Simulation summary

* LaAgSe (P4/nmm, no. 129): PET-MAD-S 1.6 (machine-learned potential) energy of formation -1.01 eV/atom
* ordered Ba<sub>0.5</sub>Sr<sub>0.5</sub>CuO<sub>4</sub> (P1, no. 1): HSE (remark: doubtful: it includes the strain energy of another functional's geometry) energy of formation -1.06 eV/atom
* Ba<sub>3</sub>Ag<sub>2</sub>Bi<sub>4</sub> (C2/m, no. 12): PET-MAD-S 1.6 (machine-learned potential) energy of formation -0.76 eV/atom
* Sn<sub>2</sub>Ge<sub>5</sub>Te<sub>7</sub> (R-3m, no. 166): r²SCAN energy of formation -0.07 eV/atom
* Ti5Mo4Ir (P4/mmm): r²SCAN energy of formation -0.26 eV/atom
* C<sub>5</sub>H<sub>8</sub>S<sub>3</sub> (C2/c, no. 15): r2SCAN+D3(BJ) energy of formation -0.12 eV/atom
* Nb<sub>8</sub>Rh (I4/mmm, no. 139): HSE energy of formation -0.19 eV/atom
* Zr2Ti2C3 (C2/m): PET-OMat-S (machine-learned potential) energy of formation -0.84 eV/atom